| Compound | Symmetry | System | Functional | Surface formation energy [J/m²] |
|---|---|---|---|---|
| LaIrSn | P-62m | (10-10) surface | r2SCAN | 1.1 |
| CoAl6Ge2 | #189 | (11-20) face, no spin | r2SCAN | 1.0 |
| RbCd4P3 | R-3m | (10-17) surface | r²SCAN+rVV10 | 0.6 |
| Ni2Si3 | #194 | (20-25) face, no spin | r2SCAN | 1.7 |
| MnFe2Co3 | P-3m1 | (0001) surface | r2SCAN | 2.9 |
| Sc2(CN2)3 | R-3c | (01-12) surface | r2SCAN | 0.6 |
| Ba5In4Te4S7 | #44 | (010) face | r²SCAN+rVV10 | 0.3 |
| Cu2GaAlSe2S2 | #5 | (20-1) face | r2SCAN | 0.5 |
| LiZn2InS4 | #121 | (110) face | r²SCAN+rVV10 | 0.7 |
| In4Se | #87 | (310) face | r²SCAN+rVV10 | 0.3 |
| LuAuO2 | #194 | (10-10) face | r2SCAN | 0.9 |
| Ru2B3 | #194 | (10-10) face | r2SCAN | 2.7 |